## O2 adsorbed on Rh(211) precovered with 1.7 hfac per nm², 1.78 nm² cell, hfac: hexafluoroacetylacetonate
rev-vdW-DF2 results
remark: the layer has a lower arrangement that the search missed; the search may have missed a lower arrangement of the layer
shortest bond from adsorbate O to surface Rh: 1.92 Å
O-O bond length within the adsorbate: 1.37 Å